Simulation summary

Crystal; System; Functional; Remark; Relative energy (references: bulk monoclinic P21/c and free H2O, 0 K) [meV per cation]; Parent bulk phase energy with the monoclinic (P21/c) bulk set to zero [meV per cation]
a free-standing (201) film of 8 cation layers cut from antipolar orthorhombic (Pbca) HfO2; indexed on a 10.0 × 5.2 × 5.0 Å cell, with 6 H2O taken up on each face per 74 Å² cell; r²SCAN on r²SCAN+rVV10 geometries; not checked against measurements; 7.6; 44.1